Calculated properties

| crystal | space group | system | method | result |
|---|---|---|---|---|
| TlYS2 | R-3m | carriers: both | PBEsol, with HSE06's band energies | abs(S) at n_h = 10¹⁸ cm⁻³ (same model) 340 μV/K; percentage of hole resistivity due to acoustic phonon scattering (rounded to the nearest 5%) 0.00 %; hole DOS effective mass from the HSE06 band structure 0.38 m_0; μ_amb 27 cm²/(V s) |
| r-boron nitride | R3m | carriers: holes | PBEsol, with HSE06's band energies | abs(S) at n_h = 10¹⁸ cm⁻³ (same model) 650 μV/K; hole DOS effective mass from the HSE06 band structure 6.09 m_0 |